{"compound": "Am1 Ra2 S6", "space_group": "P4_2/nmc", "method": "r2SCAN+rVV10 shifted to the HSE06 gap", "ordinary refractive index at 589 nm": 1.43, "real part of the refractive index for E ∥ c at 589 nm": 2.28}